At the r2SCAN+rVV10 level, Sr$_3$As$_2$O (space group Pbam) shows a gap slope with pressure of -26.7 meV/GPa, a calculated gap slope with log volume of 1.24 eV and a hydrostatic bulk modulus of 46.5 GPa. According to r2SCAN+rVV10, C$_{13}$H$_{14}$CdCl$_2$N$_2$ (space group P2/c) has an energy of formation of -0.20 eV/atom. According to r2SCAN, Li$_{17}$Ag$_3$Sn$_6$ (space group P31m) has an interband ε2 (3 eV) of 11 and an interband ε2 (5 eV) of 5.7. At the r2SCAN level, SrAl$_2$ (space group P4/nmm) shows a unscreened plasma energy of free electrons of 2.56 eV, a least unscreened plasma energy over polarisations of 0.90 eV, a lowest plasmon of 11.71 eV, a sunlight absorbed by an opaque piece of 42 %, a daylight through a 10 nm film of 16 % and a width of hyperbolic range of 0.34 eV. According to HSE06, SrPd$_2$As$_2$ (space group P4/nmm) has a calculated band gap of 0.00 eV. Measurements on SrPd2As2 (ThCr2Si2 type, collapsed tetragonal, I4/mmm) find a band gap of 0 eV (a metal, no gap). According to r2SCAN, Sc$_5$SbSe$_5$ (space group C2/m) (remark: metallic, and in good metals electrons carry most of the heat) has a bulk over shear modulus of 1.51, a longitudinal sound speed of 5.17 km/s, a transverse sound speed of 3.07 km/s, a mean sound speed of 3.40 km/s, a Debye temperature of 356 K and a minimum lattice thermal conductivity of 0.78 W/(m K). According to HSE06, tetragonal Ba2Cu3HoO6 (space group P4/mmm) (remark: 4f moments left out) has a sizes of the largest moments within atomic spheres (Cu) of 0.67 μB. At the r2SCAN level, Zr$_6$Rh$_5$Zn (space group Immm) shows a nearest neighbours (Zr–Rh) of 2.65 Å and a nearest neighbours (Zr–Zn) of 2.84 Å. At the r2SCAN+rVV10 level, Rb4AgBr3 (space group Cmmm) shows a mean electron mass of 0.70 m_e. At the GW (G₀W₀@r2SCAN) level, MgB9N (space group R-3m) shows a calculated band gap of 2.67 eV. At the r2SCAN level, Sc$_2$MnPd$_5$ (space group Pbam) shows a volume of 15.9 Å³/atom. According to r2SCAN, BaNiSn$_2$ (space group Cmmm) has a width of hyperbolic range of 0.00 eV and a mean interband ε2 from 800 to 2500 nm of 21. According to r2SCAN, ordered ScZr$_{0.5}$Ti$_{0.5}$P$_2$ (space group P2/m) has a permittivity at 633 nm (ε1) of 5.4 and a permittivity at 633 nm (ε2) of 11. According to r2SCAN, alpha-manganese(II) sulfide (space group Fm$\bar{3}$m) has a mean Bader charge (Mn) of 1.28 e and a mean Bader charge (S) of -1.28 e. According to r2SCAN+rVV10 shifted to the HSE06 gap, Cu$_2$GeF$_8$ (space group C2/m) has a refractive index at 589 nm (along b) of 1.46, a refractive index at 589 nm (at 33° from c) of 1.52 and a refractive index at 589 nm (at 20° from a) of 1.55. According to r2SCAN, Zr$_2$NbPt (space group P4/mmm) has a states at Fermi level with spin-orbit coupling of 0.84 per eV per atom and a cohesive energy with spin-orbit coupling of 6.19 eV/atom. At the r2SCAN level, Ti$_6$Pt$_7$Al$_{16}$ (space group Fm$\bar{3}$m) shows an interband ε2 (3 eV) of 14 and an interband ε2 (5 eV) of 9.3. According to r2SCAN, Sn$_2$OF$_2$ (space group P4$_2$/nmc) has a nearest neighbours (Sn–O) of 2.11 Å and a nearest neighbours (Sn–F) of 2.38 Å. At the r2SCAN level, V$_5$Al$_2$C$_3$ (space group R$\bar{3}$m) shows a permittivity at 633 nm (ε1) of 5.9 and a permittivity at 633 nm (ε2) of 18. At the HSE06 level, Sc6SbAs5 (space group C2/m) shows a calculated band gap with spin-orbit coupling of 0.00 eV. According to r2SCAN+rVV10, Cs$_2$ReI$_6$ (space group Fm$\bar{3}$m) has an energy above hull of 0.0 meV/atom, a cohesive energy of 2.93 eV/atom, a density of 5.44 g/cm³ and a formation energy with spin-orbit coupling of -0.878 eV/atom. According to r2SCAN+rVV10, C$_{14}$H$_{16}$N$_2$OPd (space group P$\bar{1}$) has a hole mass (at 16° from [10−1]) of 42 m_e. According to r2SCAN+rVV10, Na$_3$Sn$_4$Cl$_{12}$ (space group Im$\bar{3}$) has an electrons per atom (filled shells, Sn 5s) of 1.8, a band centre from the Fermi level (filled shells, Sn 5s) of -5.18 eV, an electrons per atom (filled shells, Sn 5p) of 1.4, an electrons per atom (filled shells, Cl 3p) of 5.5 and a band centre from the Fermi level (filled shells, Cl 3p) of -3.18 eV. At the r2SCAN level, YCoB$_4$ (space group Pbam) shows an energy of formation of -0.60 eV/atom. According to r2SCAN+U, cubic lead manganite has a states at Fermi level with spin-orbit coupling of 0.34 per eV per atom. According to r2SCAN, MgRhIrSi (space group F$\bar{4}$3m) has a mean Bader charge (Mg) of 1.63 e, a mean Bader charge (Rh) of -0.85 e, a mean Bader charge (Ir) of -1.54 e and a mean Bader charge (Si) of 0.77 e. According to r2SCAN, Ag$_2$Au$_3$Ga (space group C2/c) has an absorption of a small sphere in water (400 to 700 nm) of 27 μm²/μm³ and an absorption of a small sphere in water (700 to 1350 nm) of 1.8 μm²/μm³. At the r2SCAN level, Ba$_2$Au$_3$Zn$_6$ (space group P$\bar{6}$2m) shows a reflectance (450 nm) of 63 %, a reflectance (550 nm) of 69 %, a reflectance (633 nm) of 69 % and a reflectance (650 nm) of 69 %. According to r2SCAN+rVV10, MnVTe$_4$ (space group P2/m) has a nearest neighbours (Mn–Te) of 2.69 Å and a nearest neighbours (V–Te) of 2.71 Å. According to r2SCAN, Hf3Mo2Ag (space group P4/mmm) has a resistivity times mean free path along worst axis of 16.9 ×10⁻¹⁶ Ω m². According to r2SCAN, Y5Co2Ge (space group I4/mcm) has a nearest neighbours (Co–Co) of 2.25 Å, a nearest neighbours (Y–Co) of 2.87 Å and a nearest neighbours (Y–Ge) of 3.14 Å. At the r2SCAN+rVV10 level, Ca$_2$In$_3$Bi$_3$ (space group Pmmm) shows a mean Bader basin volume (Ca) of 15.0 Å³, a mean Bader basin volume (In) of 29.0 Å³ and a mean Bader basin volume (Bi) of 36.2 Å³.